DFT results

Formula	System	Functional	Remark	Result
C at the bcc W Σ9 (114)[1-10] symmetric tilt GB	one segregated atom for every 0.85 nm² of boundary	PBEsol	only its sign in r2SCAN was checked against measurements	Rice-Wang strengthening energy per solute atom (positive = strengthening, negative = embrittling), solute left at its as-cleaved site 0.41 eV
the C54 TiSi2(001) / 6.8 B atoms per nm² / C54 TiSi2(001) junction	listed from the bottom up, close-packed rows parallel, with a the shortest axis and c the longest	r²SCAN	an idealized interface; a lower structure may exist	average QTAIM (Bader) charge of the interlayer B atoms -2.42 e; minimum B-Si distance 1.99 Å; minimum B-Ti distance 2.52 Å
bare Ru(0001) slab	C atom (in C9H15Pt; bonded to 2 H and C, and to Ru of the surface) of the adsorbed product of the step Pt(MeCp)Me3 → C9H15Pt* + H* (Pt(MeCp)Me3 dissociates at a C-H bond of the ring's methyl), surface coverage 0.99 nm⁻²	PBEsol ΔSCF on r2SCAN+rVV10 geometries	its lab check passed, but had no case like this; the product may have lower forms	EB(C 1s) (EF = 0, calibrated to one experimental line) 283.78 eV
N occupying the oxygen site in amorphous 4:2:3 In-Ga-Zn oxide	O site originally coordinated by Zn (1.94 Å) and three In (2.12, 2.24 and 2.28 Å)	HSE06	a learned potential made the glass; not checked against measurements, and a related check on crystals missed; the RPA puts such levels lower in energy; one site in one model	transition level (+/-) below Ec 0.80 eV
gaseous RhHCl2	name: dichlorohydridorhodium	B2GP-PLYP-D3(BJ)//ωB97X-D3(BJ)	a ground state's spin is unsure	ΔE(triplet → singlet) excluding zero-point energy -0.03 eV
gas-phase oxidative addition of H2O to RhCl(PF3)2 to form RhH(OH)Cl(PF3)2	-	ωB97X-D3(BJ)	a species has a lower, rearranged form	reaction entropy ΔSr (298 K, 1 bar) -147.7 J/(mol K); ΔZPE_rxn 2.6 kJ mol⁻¹
silicon	nearest-neighbor Al_Si–C_i pair, q = -1, point group Cs	HSE06 at r2SCAN's lattice	-	average C–Si bond length (3 bonds of the defect C, 64-site supercell, single k-point) 1.777 Å
NH2NH/Rh(211)	-	r2SCAN+rVV10//rev-vdW-DF2	the same calculation in rev-vdW-DF2 missed its lab check; the slab's lower magnetic state isn't used	formation energy with NH3(g) and H2(g) as reference states 0.29 eV